First-principles data

Crystal	System	Functional	Remark	Result
amorphous SiBCN (hydrogen content 8 at.%, cell composition Si28B24N54C8H10)	reaction B-N + CH3OH → B-OCH3 + H-N of one molecule with one B-N bond, one site picked for a low TS, d(B–N) = 1.45 Å, CN(attacked B) = 3 N, CN(leaving N) = 1 H + 2 B, angles to the bond at N = 104°, 118°	r2SCAN+rVV10	the glass is a bond-switching model; this glass's gap and easiest reactions may be those of defects; the attacked bond doesn't fully break	theoretical electronic gap of the cell at k = 0 in the transition state (TS) 2.92 eV; theoretical band gap Eg of the simulation cell (Γ point, product) 2.69 eV
Y2Si2O7 in non-crystalline form	reaction Si-O + NH3 → Si-NH2 + H-O of one molecule with one Si-O bond, for one 1.61 Å Si–O bond chosen for a low-energy transition state, attacked Si bonded to 4 O, leaving O bonded to 1 Si and 2 Y at 88° and 141° to that bond	PBE0-D3(BJ) on r2SCAN+rVV10 geometries	a learned potential made the glass; the attacked bond doesn't fully break	theoretical band gap Eg of the simulation cell (Γ point, product) 6.73 eV
amorphous InGaZnO4	reaction Zn-O + H2 → Zn-H + H-O of one molecule with one Zn-O bond, at one 1.99 Å bond picked for a low product, with the attacked Zn bonded to 4 O, and the leaving O to 1 Ga, 1 Zn and 1 In at angles of 100° and 116° to the bond	PBE0-D3(BJ) on r2SCAN+rVV10 geometries	a learned potential made the glass; reducing the cations instead may be far more favourable	theoretical electronic gap of the cell at k = 0 in the transition state (TS) 3.48 eV; theoretical band gap Eg of the simulation cell (Γ point, product) 3.46 eV